{"formula": "Cs2Ti2O5", "sg": "C2/m", "xc": "r²SCAN+rVV10", "volume [Å^3/atom]": 18}
{"formula": "MgAlSi", "sg": "Cmcm", "xc": "r²SCAN", "net magnetization [μB/atom]": 0.0}
{"formula": "CoNiSiP", "sg": "Pmc21", "xc": "r²SCAN", "ρ(300 K) for 8 nm × 8 nm wire from r2SCAN [μΩ cm]": 20.0}
{"formula": "Na5YO4", "sg": "Immm", "xc": "DD-r²SCANH with spin-orbit coupling", "calculated bandgap [eV]": 5.1}